Computed values

| formula | space group | system | functional | remark | result |
|---|---|---|---|---|---|
| ordered Hf0.5Zr0.5O2 | No. 7 | H_i–V_Zr center, polar orthorhombic phase, Hf and Zr in alternate (001) planes, charge -3, atom: O with 2 Hf at 2.06 to 2.09 Å and 1 Zr at 2.13 Å, 2.3 Å from the defect | r2SCAN ΔSCF | such values missed their lab check | ΔEB(O 1s) relative to the same site in the perfect lattice -1.22 eV; O 1s core-level shift with respect to the site-averaged pristine bulk value -0.99 eV; O 1s initial-state CLS vs. the equivalent site in defect-free bulk -1.16 eV; final-state relaxation contribution to the O 1s BE shift from the perfect-lattice value at the same site -0.06 eV |
| InGaZnO4 quenched into the amorphous state at 3 K ps⁻¹ | - | O atom (of a hydroxyl; neighbours Ga at 1.84 Å (which has 4 O), In at 2.12 Å (5 O); H at 1.004 Å; 1.0 Å from the defect) at interstitial H (charge +1; as a hydroxyl; nearest metals Ga at 2.4 Å, In at 2.6 Å, Zn at 2.7 Å, Zn at 2.7 Å and Ga at 2.9 Å) | LAK ΔSCF on r2SCAN geometries | a learned potential made the glass; without the cell's charged background, about 0.2 eV higher per unit of positive charge | core-electron binding energy shift ΔCEBE of O 1s from the O mean in the defect-free film 1.48 eV |
| clean In2O3(111) (bixbyite, space group Ia-3) | - | O atom (in C2H3O2; bonded to C, and to In of the surface; one of 2 alike) of reacted acetic acid (split into C2H3O2 (on In) and H (on O)), adsorbed at an areal density of 0.56/nm² | r2SCAN ΔSCF on r2SCAN+rVV10 geometries | not checked against measurements; other products may be lower | O 1s core-level shift with respect to C-bound O in gaseous AcOH -1.13 eV; O 1s initial-state shift vs. C-bound O in AcOH(g) 0.90 eV; O 1s BE shift due to final-state effects, referenced to O bound to C in AcOH vapor -2.03 eV |
| alpha-alumina | - | V_O–V_O center, charge -2, atom: O with 3 Al at 1.79 to 1.85 Å, 2.5 Å from the defect | HSE06 ΔSCF on r2SCAN geometries | such values missed their lab check | change in oxygen 1s binding energy from its perfect-crystal value -1.49 eV |